Computed values

Within PET-OMat-S (machine-learned potential), an ultrathin sheet of CdI2 (+2.25% biaxial strain in its plane) is found to have a lowest q = 0 optical phonon frequency ν_opt (minus sign if imaginary) of 44.80 cm^-1.
Within PBE, Ni6Al7In2 (space group R3) (+1.2% uniaxial strain along [1-100]) is found to have a mean atomic volume of 14.9 Å³ per atom.
ordered Ga0.5Al0.5Se0.5S0.5 (space group P3m1) (+1.2% biaxial strain in the (0001) plane) was studied in GW (G₀W₀@PBE), where its calculated lowest direct band-gap energy E_dir equals 2.465 eV.
PbCd2SSe2 (space group P-3m1) (+1.2% biaxial strain in the (0001) plane) was studied in PET-MAD-S 1.6 (machine-learned potential) (remark: without LO-TO splitting), where its highest optical phonon frequency at Γ equals 216 cm^-1.
Within PBEsol, TaSTe (space group F-43m) is found to have a mean atomic volume of 23.7 Å³ per atom.
Within PBEsol, ordered Hf1.5Ti1.5N2O3 (space group Cm) (+2.4% biaxial strain in the (001) plane) (remark: doubtful) is found to have a directionally averaged hole effective mass (harmonic mean) of 0.951 m_0.
Experiment gives unstrained BeS (F-43m) a band gap of 5.5 eV. Within GW (G₀W₀@LDA), zinc-blende BeS (-3% uniaxial strain along [001]) is found to have a calculated bandgap energy of 4.24 eV.
Within MS2, SnZnSe2 (space group R-3m) (remark: doubtful: it includes the strain energy of another functional's geometry) is found to have a formation energy of -0.35 eV per atom.
ordered In0.5Ga0.125Al0.375N (space group Cm) was studied in PBE, where its cell parameter a equals 22.57 angstrom, its length of lattice vector b equals 3.347 angstrom, its c-axis length equals 5.848 angstrom, its calculated density equals 5.611 g/cm³, its ⟨d_NN⟩ equals 1.986 angstrom and its interaxial angle β in the conventional cell equals 104.6 deg.
Within LDA, Al2PSb (space group P3m1) (-1.5% uniaxial strain along [11-20]) (remark: doubtful: the gap is so narrow that the bands may be inverted) is found to have an average electron effective mass of 0.17 m_0.
Within RPBE, Mn3Sn (space group P6_3/mmc) (spins alternating (0001) planes) is found to have a magnetization M of 0.00 μ_B/atom.
Within PBEsol, Al3NO3 (space group R-3m) (-1% uniaxial strain along [0001]) (remark: without LO-TO splitting) is found to have a highest optical phonon frequency at Γ of 878 cm^-1.